SCAN predicts that SiGe₉ in Imm2 has a hole conductivity effective mass (directional harmonic mean) of 0.056 m₀.
r²SCAN predicts that CdZn3O4 in Cm (at 4 GPa) has a hole conductivity effective mass (directional harmonic mean) of 0.432 m₀.
rSCAN gives Ga₂In₂P₃As in R3m (ε = +3% along [0001], all other strain components zero) a hole conductivity effective mass (directional harmonic mean) of 0.134 m₀.
LAK predicts that MgPbO₂ (magnesium lead oxide) in P4mm (remark: doubtful) has a hole conductivity effective mass (directional harmonic mean) of 1.013 m₀.
PBE+D3(BJ) predicts that AlAsS₂Se₂ in P-4 (uniaxially strained by -2% along [110]) (remark: doubtful: the differences between the cells may be largely numerical noise or rounding) has a hole conductivity effective mass (directional harmonic mean) of 0.674 m₀.
LDA gives Sn₂GeSiO₈ in Cmmm a hole conductivity effective mass (directional harmonic mean) of 1.402 m₀.
GLLB-SC predicts that an ultrathin sheet of In₃AlGa₂Se₆ (indium aluminum gallium selenide) (both in-plane lattice constants changed by +2.4%) has a hole conductivity effective mass (directional harmonic mean) of 2.389 m₀.
PBEsol+D3 gives GaAl₂N₃ (gallium aluminum nitride) in P3m1 (+3% [11-20]/[1-100] shear strain) (remark: doubtful) a hole conductivity effective mass (directional harmonic mean) of 0.584 m₀.
LDA gives Cs2PbSnI6 in Pmc21 (-0.75% biaxial strain in the (001) plane) (remark: doubtful) a hole conductivity effective mass (directional harmonic mean) of 0.646 m₀.
GGA-PBEsol gives HfZn₄SiO₈ in I-4 (remark: doubtful) a hole conductivity effective mass (directional harmonic mean) of 3.402 m₀.
PBEsol+D3 gives MgZn3O4 in Pm a hole conductivity effective mass (directional harmonic mean) of 0.643 m₀.
GGA-PBE gives Sn2GeSi7 in Cm a hole conductivity effective mass (directional harmonic mean) of 0.153 m₀.
GGA-PBE predicts that hafnium silicate in P-3m1 (P = 2 GPa) has a hole conductivity effective mass (directional harmonic mean) of 1.361 m₀.
r²SCAN predicts that Mo₂S₂SeTe in P3m1 has a hole conductivity effective mass (directional harmonic mean) of 0.902 m₀.
RPBE gives AuScO₂ (gold scandium oxide) in P6₃/mmc a hole conductivity effective mass (directional harmonic mean) of 0.607 m₀.
GGA-PBE gives AgCdPO₄ in Cmcm (under biaxial strain of -1% in the (001) plane) (remark: doubtful) a hole conductivity effective mass (directional harmonic mean) of 1.601 m₀.
GGA-PBEsol predicts that CdZn₄Se₅ (cadmium zinc selenide) in R3m has a hole conductivity effective mass (directional harmonic mean) of 0.272 m₀.
r²SCAN gives Na3BiO4 in I-42m (remark: doubtful) a hole conductivity effective mass (directional harmonic mean) of 1.983 m₀.
r²SCAN gives GaAlN₂ (gallium aluminum nitride) in P3m1 (under biaxial strain of +0.75% in the (11-20) plane) a hole conductivity effective mass (directional harmonic mean) of 0.684 m₀, a strain energy E_s of 1.715 meV/atom and an average in-plane stress (tensile positive) of 3.111 GPa.
LDA gives rubidium hydroxide in Cmcm (+3% [010]/[001] shear strain) a hole conductivity effective mass (directional harmonic mean) of 1.579 m₀, a strain energy E_s of 0.030 meV/atom and a shear stress of 0.055 GPa.
optB88-vdW gives Nb₂BiTaLi₄O₁₂ in R3 (uniaxially strained by +3% along [0001]) (remark: doubtful) a hole conductivity effective mass (directional harmonic mean) of 1.972 m₀.
r²SCAN gives SnZn₂GeO₆ in R3 (under biaxial strain of +2.25% in the (0001) plane) (remark: doubtful) a hole conductivity effective mass (directional harmonic mean) of 2.689 m₀ and a strain energy E_s of 13.40 meV/atom.
GGA-PBE gives In₂Cs₂Br₃F₃ in R3m (under biaxial strain of +2.4% in the (0001) plane) a hole conductivity effective mass (directional harmonic mean) of 1.293 m₀.
PBE+D3(BJ) gives β-zirconium nitride iodide ((0001) biaxial strain, ε_∥ = -1.5%, ε_⊥ = 0) a hole conductivity effective mass (directional harmonic mean) of 0.542 m₀, a strain energy E_s of 6.999 meV/atom and an average in-plane stress (tensile positive) of -3.667 GPa.